Simulation summary

crystal  system  functional  remark  result
slab model of the monoclinic ZrO2 (-111) surface (P21/c, free-standing, 10 cation layers)  bare surfaces  r2SCAN+rVV10  not checked against measurements  mean cation–anion bond length in cation layer 1 (numbered from the surface, average of the two faces) 2.123 Å; mean cation–anion bond length in cation layer 2 (numbered from the surface, average of the two faces) 2.143 Å; mean cation–anion bond length in cation layer 3 (numbered from the surface, average of the two faces) 2.143 Å; mean cation–anion bond length in cation layer 4 (numbered from the surface, average of the two faces) 2.143 Å; mean cation–anion bond length in cation layer 5 (numbered from the surface, average of the two faces) 2.143 Å
free-standing HfO2 slab (parent phase: polar orthorhombic Pca21, orientation: (111), cation layers: 5)  c-axis polarization, substitution of 2 Cl for one O on both sides of the slab (1 per side, cell area 45 Å²)  r2SCAN+rVV10  not checked against measurements  mean bond length in cation plane 1 from the P+ surface 2.145 Å; mean bond length in cation plane 2 from the P+ surface 2.117 Å; mean bond length in cation plane 3 from the P+ surface 2.120 Å; mean bond length in cation plane 4 from the P+ surface 2.115 Å; mean bond length in cation plane 5 from the P+ surface 2.152 Å
T-phase (P42/nmc) Hf0.5Zr0.5O2 (110) film with 6 layers of metal ions and vacuum on both sides  hkl relative to a 3.6 Å × 3.6 Å × 5.2 Å cell, alternating Hf and Zr cation planes, each surface covered with 4 H2O per 26 Å² cell  r2SCAN+rVV10  not checked against measurements  mean cation–anion bond length in cation layer 1 (numbered from the surface, average of the two faces) 2.194 Å; mean cation–anion bond length in cation layer 2 (numbered from the surface, average of the two faces) 2.129 Å; mean cation–anion bond length in cation layer 3 (numbered from the surface, average of the two faces) 2.155 Å